Calculated properties

orthorhombic HfO2 in Pca2_1, Ta on the Hf site next to an interstitial H atom, charge -3, spin 1/2, about C1 symmetry, nucleus: Hf with 8 O at 2.03 to 2.61 Å, 3.65 Å from the atom with the most spin
functional: DD-PBE0 on HSE06 geometries
remark: hardly checked against measurements for such a metal; the electron may be partly the host's own; the isotropic part lacks core polarization
isotropic ¹⁷⁷Hf hyperfine coupling a: 18.2 MHz
axial ¹⁷⁷Hf hyperfine coupling b (A∥ = a + 2b): 0.47 MHz